First-principles data

Pb₅ZnGa₆S₁₅ (Ama2) | r²SCAN | VB1–VB2 splitting 0.00 eV
half-Heusler TaIrGe, 193Ir Mössbauer resonance | r²SCAN | Ir isomer shift relative to Ir metal 1.33 mm/s | Ir Mössbauer ΔE_Q 0.00 mm/s
Gd₃CoAlS₇ (P6₃) | r²SCAN | electron density-of-states effective mass 4.9 mₑ | effective DOS N_c (T = 300 K) 2.7e+20 cm⁻³ | CB1–CB2 separation within the CBM spin channel 0.37 eV | energy offset to the CBM of the other spin channel 1.53 eV | m_h 2.9 mₑ | DOS effective mass m*_DOS (holes) 1.9 mₑ
Rb₂NaMnO₄ (P2₁/m) | r2SCAN+U | ΔE_hull 0.0 meV/atom | crystal density 3.75 g/cm^3
GdCu₂Ge₂ (I4/mmm) | r²SCAN | density of states at the Fermi energy 0.23 per eV per atom
CaYPtGa (Amm2) | r²SCAN | shear modulus μ 23.1 GPa | tensile modulus 62.2 GPa | Poisson's ratio 0.34 | crystal density 6.92 g/cm^3 | bulk modulus under hydrostatic loading 64.2 GPa | universal elastic anisotropy (A_U) 0.96
ScCoCuAl (F4̄3m) | r²SCAN | net spin moment 0.00 μB/atom
Ti2Cr (Cmcm) | r²SCAN | calculated band gap 0.00 eV
NaHgCrCl6 (P-31c) | r2SCAN+U+rVV10 | energy separation to the next valence band of the same spin 0.00 eV
TiPd₁₂Ag₃ (P4/mmm) | r²SCAN | main component V_zz of the EFG tensor at Ti -0.64 ×10²¹ V/m² | asymmetry parameter of the electric field gradient at Ti 0.00 | magnitude of C_Q(Ti) 3.83 MHz | maximum titanium nuclear quadrupole resonance (NQR) frequency 0.820 MHz
Sr8Bi5Sb (I-4) | r2SCAN+rVV10 | number of electrons in occupied 5p states per Sb atom 4.8 | DOS-weighted average of E − E_F over occupied Sb 5p states -1.09 eV
BaCa₂LaTe₄ (P2/m) | r2SCAN+rVV10 | mean Bader effective charge Q_B of Ba 1.31 e | mean Bader effective charge Q_B of Ca 1.45 e | mean Bader effective charge Q_B of La 1.62 e | mean Bader effective charge Q_B of Te -1.46 e
NbAsO4 (P-1) | r2SCAN+rVV10 | C44 20.3 GPa | C55 13.1 GPa | C66 74.6 GPa | C14 4.2 GPa | C15 -1.2 GPa | C16 17.6 GPa
MgPtGa₄ (Cmcm) | r²SCAN | CIELAB lightness L* 87 | CIELAB red-green coordinate a* -2 | CIELAB yellow-blue coordinate b* 0.00 | CIELAB chroma C* 2
ScTiCo4Al2 (P4/mmm) | r²SCAN | volume per atom 12.8 A^3/atom
PaVSiO₆ (P312) | r2SCAN shifted to the HSE06 gap | n_o(589 nm) 2.20 | n (E ∥ c, λ = 589 nm) 2.22